First-principles data

GdZnPO [R-3m] was studied in r²SCAN, where its constant-volume specific heat (Cv, 298 K) equals 0.326 kJ/(kg K).

Within r2SCAN+rVV10, CaMg5Bi4 [P-3m1] is found to have a constant-volume specific heat (Cv, 298 K) of 0.239 kJ/(kg K).

Within r2SCAN+rVV10, Ga5As3Se3 [Pmm2] is found to have a constant-volume specific heat (Cv, 298 K) of 0.316 kJ/(kg K).

SiTe [Cmc2₁, No. 36] was studied in r2SCAN+rVV10, where its constant-volume specific heat (Cv, 298 K) equals 0.286 kJ/(kg K).